Computed values

As measured, NdP5O14 (P21/c) has a density of 3.5 g/cm³ (monoclinic I). Within r²SCAN, monoclinic NdP5O14 (neodymium ultraphosphate) (No. 14) (remark: 4f levels left out) is found to have an E_above_hull of 0.0 meV atom⁻¹ and a ρ_calc of 3.35 g/cm^3.